When an O atom (bonded to 1 In and 3 Zn; 3.57 Å from the defect) at an O vacancy (charge +2; the missing O was bonded to 1 In, 1 Ga and 2 Zn; nearest metals Zn at 2.1 Å, Zn at 2.1 Å, In at 2.4 Å, Ga at 2.6 Å and In at 3.0 Å) in amorphous In-Ga-Zn oxide (In:Ga:Zn = 2:1:3) is calculated with HSE06 on r2SCAN geometries (remark: such values missed their lab check; a learned potential made the glass), the quadrupole coupling C_Q of ¹⁷O is -1.74 MHz.